Calculated properties

crystal; case; method; remark; nuclear quadrupole coupling constant C_Q of ¹⁷O [MHz]; electric field gradient asymmetry parameter
amorphous InGaZnO4 (cooled at 270 K/ps); O atom (bonded to 2 In, 1 Ga and 1 Zn at 1.92 to 2.24 Å), defect-free, quenched sample 7; r²SCAN; "such values missed their lab check; a learned potential made the glass"; 1.88; 0.65